Simulation summary

Within PET-MAD-S 1.6 (machine-learned potential), AgGaB4C4 (P2/m) is found to have a B0 of 120 GPa.
Within PBEsol, spinel Y2ZnSe4 (remark: doubtful: the gap is so narrow that the bands may be crossed or inverted) is found to have a theoretical energy gap of 0.09 eV.